Calculated properties

[rev-vdW-DF2] CH2CH* → CH2C* + H* on Al/Co-terminated CoAl(110): r(C···H) of the scissile bond in the transition structure = 1.58 Å, imaginary frequency of the transition state (magnitude, rigid slab) = 709 cm^-1, net adsorbate charge at the transition state from Bader analysis = -0.98 e, ZPE correction to the forward barrier = -0.13 eV
[transition-state theory on HSE06-D3(BJ)//r2SCAN+rVV10] amorphous HfO2 with 6.7 OH/nm², reaction O-H* + Ru(EtCp)(dmpd) → O-Ru(dmpd)* + EtCpH (Ru(EtCp)(dmpd) = (2,4-dimethylpentadienyl)(ethylcyclopentadienyl)ruthenium), lateral cell area 1.19 nm², under 10 Pa of gas (remark: r2SCAN+rVV10 missed its lab check on sticking probabilities; crowded by its periodic images; one patch of a glass that a learned potential made; with estimated vibrations): lg(k/s⁻¹) for the reaction starting from the adsorbed state, 250 °C = -10.3
[DLPNO-CCSD(T)/CBS//B3LYP-D4 plus ωB97M-V/SMD solvation] aqueous reaction H2O2 + H16Si10 (SMILES [SiH2]1[SiH]2[SiH2][SiH]3[SiH2][SiH]1[SiH2][SiH]([SiH2]2)[SiH2]3) → H2O + H16OSi10 (SMILES O[Si]12[SiH2][SiH]3[SiH2][SiH]([SiH2][SiH]([SiH2]3)[SiH2]1)[SiH2]2), non-ionized species at 1 mol·L⁻¹ in pure water, solvent not modeled explicitly (remark: checked against only a few measurements): G(products) − G(reactants) at 25 °C = -404.4 kJ mol⁻¹
[r2SCAN+rVV10//rev-vdW-DF2] AlH2Cl on the (111) surface of copper (remark: the same calculation in rev-vdW-DF2 missed its lab check): chemisorption or physisorption energy (negative if bound) = -2.11 eV, ΔEf (vs. Al(s), HCl(g), H2(g)) = -2.21 eV
[PBEsol ΔSCF on r2SCAN+rVV10 geometries] amorphous SiO2 with 4.1 OH per nm², Si atom (in C7H20NSi, which has no bond to the surface; bonded to 3 C and N) of reacted SiMe3(NEt2) (turned into C7H20NSi (with H from the slab, with no bond to the surface)), coverage 0.69 per nm² (remark: not checked against measurements; one small patch, and a learned potential made the glass; the surface is metastable, as it has a lower form; other products may be lower): core-level Si 2p3/2 binding-energy shift (relative to Si bonded to N and 3 C in gaseous SiMe3(NEt2)) = 0.99 eV
[HSE06 ΔSCF on r2SCAN geometries] amorphous indium gallium zinc oxide with an atomic ratio of In:Ga:Zn = 3:1:2, In atom (neighbours O at 2.10, 2.12, 2.17 and 2.33 Å; H at 1.85 Å; nearest metal In at 3.04 Å; 1.85 Å from the defect) at an O vacancy holding one H (charge +1; as H on metal; the missing O was bonded to 1 In and 3 Zn; nearest metals Zn at 2.0 Å, In at 2.1 Å, Zn at 2.4 Å, Zn at 2.5 Å and Zn at 3.4 Å) (remark: not checked against measurements; a learned potential made the glass; without the cell's charged background, about 0.2 eV higher per unit of positive charge): In 3d binding energy relative to the average for indium in the defect-free film = 0.20 eV
[ωB97M-V//ωB97X-D3(BJ)] the gas-phase dissociation CClBr3⁺ (rearranged) → CClBr2 + Br⁺ (remark: not checked against measurements; the ion is at best metastable): energy change on dissociation at 0 K = 3.80 eV
[rev-vdW-DF2] reaction cyclo[C(CH2CH3)CH2CHCHCHCH]* → PhEt* + H* on Mo(110), PhEt: ethylbenzene (remark: this method missed its lab check): activation energy from the adsorbed reactant = 0.07 eV
[HSE06 on r2SCAN geometries] amorphous In-Zn-O with In:Zn = 1:1, In atom (neighbours O at 2.07, 2.11, 2.12, 2.17 and 2.32 Å; nearest metal Zn at 3.05 Å; 4.99 Å from the defect) at an O vacancy (charge +1; the missing O was bonded to 2 In and 1 Zn; nearest metals In at 2.0 Å, Zn at 2.1 Å, In at 2.2 Å, In at 3.1 Å and In at 3.3 Å) (remark: not checked against measurements; a learned potential made the glass; it may ionize in a larger cell; this method's Ga and In couplings were 30 to 70% too small in two measured radicals; the isotropic part lacks core polarization; this form is never the stable one in HSE06): ¹¹⁵In Fermi contact hyperfine coupling = 59.2 MHz, smallest-magnitude principal value of the ¹¹⁵In hyperfine tensor = 57.3 MHz, principal value of A(¹¹⁵In) with the second-largest magnitude = 57.7 MHz, A_max(¹¹⁵In) (hyperfine principal value of largest magnitude) = 62.6 MHz
[r2SCAN on r2SCAN+rVV10 geometries] bare Ir(111), W atom (in C4O4W; bonded to 4 C, and to 3 Ir of the surface) of the adsorbed product of the step W(CO)5* → W(CO)4* + CO* (earlier: W(CO)6 dissociates at its bond to CO), coverage 0.98 per nm² (remark: the product may have lower forms): Q_Bader of W (ground state) = 1.47 e, W Bader charge (core-hole state, incl. hole charge) = 1.09 e, ΔN_Bader of the adsorbate (core-hole state minus ground state, overestimates charge transfer) = 1.04
[ωB97X-D3(BJ)] the gas-phase reaction Ru(EtCp)(dmpd) + Si(NH2)4 → Ru(NHSi(NH2)3)(dmpd) + EtCpH, second reactant: a molecular model of an amino group; surface modeled: silicon nitride; EtCpH: 1-ethylcyclopentadiene, dmpd: 2,4-dimethylpentadienyl (remark: another of the model's groups binds in the highest saddle, which may lie too low): S(TS) − S(separated reactants) at 298 K and 1 bar on the singlet spin surface = -201.7 J/(mol K), ZPE correction to the singlet barrier height measured from the isolated reactants = -5.6 kJ mol⁻¹
[scalar-relativistic r2SCAN] rubidium–tantalum neutral-atom pair in isolation, lowest-energy state found, separate α and β spatial orbitals: net number of unpaired spins at a separation of 2.4 Å = 4, net number of unpaired spins at a separation of 2.6 Å = 4, net number of unpaired spins at a separation of 2.8 Å = 4
[rev-vdW-DF2] surface reaction SiHOH_ads → OH_ads + SiH_ads over W(110) (remark: not checked against measurements): reaction energy with each species adsorbed separately = -0.23 eV
[ωB97M(2)//PBE0-D3(BJ)] gas-phase reaction PH2(vinyl) → PH + C2H4 (remark: not checked against measurements): reaction enthalpy at 298 K = 201.4 kJ mol⁻¹
[r2SCAN+rVV10] amorphous InGaZnO4 with 6.9 OH per nm², reaction [C4H9S]* + Hf(NMe2)4 → NMe2* + [C4H9S]Hf(NMe2)3 (Hf(NMe2)4 = tetrakis(dimethylamido)hafnium) at a full inhibitor layer of butanethiol (bound by BuSH + OH* → C4H9S* + H2O; 5.2 per nm²), less one molecule per cell,, 1.16 nm² cell (remark: not checked against measurements; one patch of a glass that a learned potential made; the slab has a lower form): ΔE_rxn (separated reactants → adsorbed products) = 0.17 eV, reaction energy between isolated reactants and isolated products = 0.90 eV
[HSE06 on r2SCAN geometries] indium monophosphide (space group No. 216), (110) APB, laterally displaced from the ideal geometry, in-plane biaxial strain ε = −2% (remark: not checked against measurements): fault energy per unit area = 498 mJ/m²